Calculated properties

Within rVV10, a neutral vacancy on the S sublattice (site 4 of 4) in ordered Sn0.2Ge0.8S0.8Se0.2 (Cm, no. 8) (pure-element reservoirs, 30-atom supercell) is found to have a defect formation energy of 2.30 eV.
Cr4N(110) surface (Fdd2, no. 43) (9.4 Å thick) was studied in GAM, where its electron work function equals 3.73 eV.
Within r²SCAN, Mg2Hg8S2Te7Se (Pm) is found to have an enthalpy of mixing ΔH_mix from the R3m end members MgHg4SSe4 and MgHg4STe4 of -11.21 meV atom⁻¹.
Within HSE, a neutral vacancy on the Rh sublattice in RhPt (P4/nmm, no. 129) (32-atom supercell) is found to have a DOS near E_F (about ±0.4 eV) of 0.932 states/eV per atom.
AlBiS2(11-20) surface (R-3m, no. 166) (7.0 Å thick) was studied in HISS, where its calculated minimum direct energy gap equals 0.752 eV.
As2PS6 (P-31m) was studied in PBEsol+D3(BJ), where its cell volume per atom equals 18.3 Å³/atom.
Within HISS+SOC, Si2CN4 (Aea2) is found to have a calculated largest E_g near the Fermi energy of 6.468 eV and a calculated gap between the highest occupied and lowest unoccupied levels of 6.468 eV.
Within GGA-PBEsol, Ca4Zn3Cu3Al2 (Pm, no. 6) is found to have a bulk modulus K of 63 GPa.
Within rev-vdW-DF2, a sheet of WSSe (Pmma) (4 layers) is found to have an E_vac − E_CBM of 4.03 eV.
Within HSE12s, Zn substituting for Pd (next to 2 Fe, 4 Pd and 6 Pt) in Fe2Pt5Pd5 (C2/m) (1 in 15) is found to have a DOS near E_F (about ±0.4 eV) of 0.385 states/eV per atom, a spin polarization ratio near the Fermi energy of -37.88 %, a total magnetic moment per cell of 33.46 μ_B and a maximum spin magnetic moment on a single atom of 3.975 μ_B.
A (110)-oriented slab of Mg2Sc2MnS6 (about 10 Å thick, orientation given in the ordered crystal's axes, with selenium in place of the outermost sulfur) was studied in HISS, where its E_vac − E_CBM equals 3.59 eV.
TiMoGe4(110) surface (F222, no. 22) (8.5 Å thick) was studied in PET-MAD-S 1.6 (machine-learned potential), where its surface energy γ equals 1.74 J m⁻².